First-principles data

- ordered LiAl0.5Ga0.5O2 [C222_1]: PBE density 3.247 g/cm³, mean distance to the nearest neighbour 1.834 Å, lattice constant a 7.457 Å, lattice constant b 7.528 Å, lattice constant c 6.362 Å, mean distance from Al to its 4 nearest neighbours 1.781 Å
- Na4Ni2AlGaF14 [C2/m]: PBEsol (remark: not the ground state) density 3.592 g/cm³, mean distance to the nearest neighbour 1.961 Å, lattice constant a 12.45 Å, lattice constant b 7.078 Å, lattice constant c 7.389 Å, β of the conventional cell 125.7 °
- NaLi3F4 [Pm-3m]: PBEsol density 2.641 g/cm³, mean distance to the nearest neighbour 2.112 Å, lattice constant a 4.223 Å, mean distance from Li to its 6 nearest neighbours 2.112 Å, mean distance from Na to its 6 nearest neighbours 2.112 Å
- BaAlBTiO6 [R3]: PBE density 3.920 g/cm³, mean distance to the nearest neighbour 1.727 Å, lattice constant a 5.048 Å, lattice constant c 18.37 Å, mean distance from B to its 3 nearest neighbours 1.415 Å, mean distance from Al to its 3 nearest neighbours 1.829 Å
- HfZrGe2O8 [Pm]: PBE density 6.280 g/cm³, mean distance to the nearest neighbour 1.852 Å, lattice constant a 5.625 Å, lattice constant b 3.722 Å, lattice constant c 7.025 Å, β of the conventional cell 102.5 °
- CaMgF4 [I4_1md]: PBE density 2.812 g/cm³, mean distance to the nearest neighbour 2.052 Å, lattice constant a 7.036 Å, lattice constant c 6.697 Å, mean distance from Mg to its 6 nearest neighbours 2.065 Å, mean distance from Ca to its 6 nearest neighbours 2.255 Å
- Ga5AlN3As3 [Pm]: PBEsol density 5.472 g/cm³, mean distance to the nearest neighbour 2.113 Å, lattice constant a 6.213 Å, lattice constant b 3.561 Å, lattice constant c 8.810 Å, β of the conventional cell 90.41 °
- ordered Al0.25In0.75N [P3m1]: PBE density 6.044 g/cm³, mean distance to the nearest neighbour 2.070 Å, lattice constant a 3.462 Å, lattice constant c 11.31 Å, mean distance from Al to its 4 nearest neighbours 2.018 Å, mean distance from In to its 4 nearest neighbours 2.158 Å
- ordered Ba0.5Sr0.5Zr0.5Ti0.5O3 [F-43m]: PBE density 5.586 g/cm³, mean distance to the nearest neighbour 2.179 Å, lattice constant a 8.178 Å, mean distance from Ba to its 12 nearest neighbours 2.892 Å, mean distance from Sr to its 12 nearest neighbours 2.892 Å
- gamma-TiAl [P4/mmm]: PBE density 3.834 g/cm³, mean distance to the nearest neighbour 2.821 Å, mean distance from Al to its 12 nearest neighbours 2.841 Å, mean distance from Ti to its 12 nearest neighbours 2.841 Å [experiment: TiAl (γ, L1_0, P4/mmm): density 3.837 g/cm³]
- Hf3SnS8 [P-3m1]: r2SCAN+D3(BJ) density 5.559 g/cm³, mean distance to the nearest neighbour 2.549 Å, lattice constant a 7.292 Å, lattice constant c 5.908 Å, mean distance from Hf to its 6 nearest neighbours 2.548 Å, mean distance from Sn to its 6 nearest neighbours 2.567 Å
- KBiO3 [R-3]: PBE density 5.456 g/cm³, mean distance to the nearest neighbour 2.254 Å, lattice constant a 5.799 Å, lattice constant c 18.57 Å, mean distance from Bi to its 6 nearest neighbours 2.166 Å